Computed values

compound & space group & functional & result \\
\hline
Hf2TiN4 & Pnma & r2SCAN meta-GGA & mass per unit volume 10.23 g/cc; energy relative to the most stable decomposition products 54 meV/atom; cohesive energy (E_coh) 6.99 eV/atom \\
V3CrFe2 & P4/mmm & r2SCAN meta-GGA & mass per unit volume 6.84 g/cc; energy relative to the most stable decomposition products 11 meV/atom; cohesive energy (E_coh) 4.54 eV/atom; D(E_F) 0.62 per eV per atom \\
Cr2SnBi4 & P-1 & r²SCAN+rVV10 & mass per unit volume 8.97 g/cc; energy relative to the most stable decomposition products 77 meV/atom; cohesive energy (E_coh) 2.94 eV/atom; D(E_F) 0.21 per eV per atom \\
Mg5Se3 & Cmcm & r²SCAN+rVV10 & mass per unit volume 3.52 g/cc; energy relative to the most stable decomposition products 33 meV/atom; cohesive energy (E_coh) 3.22 eV/atom; D(E_F) 0.08 per eV per atom \\